Calculated properties

According to ωB97M-V/SMD//B3LYP-D4 with no outer waters, [Ta(C5H8NO4)(OH)4(H2O)](aq) (octahedral, singlet, ligand bound by 1 carboxyl O, protonated at amine N; ligand, in any protonation state: L-glutamate) has an IAO-derived charge on the tantalum atom of 2.00 e, an intrinsic atomic orbital charge on the L-glutamate ligand of -0.55 e, an average IAO charge per hydroxide ligand of -0.39 e, an OH2 ligand group charge from intrinsic atomic orbital analysis of 0.11 e and an intrinsic atomic orbital (IAO) charge of the most positive hydrogen of 0.434 e.